First-principles data

compound  system  functional  remark  highest phonon wavenumber at q = 0 (without LO–TO splitting) [cm⁻¹]
alpha-diplatinum silicide  under biaxial strain of +1.2% in the (100) plane  DFT-PBEsol  without LO-TO splitting  334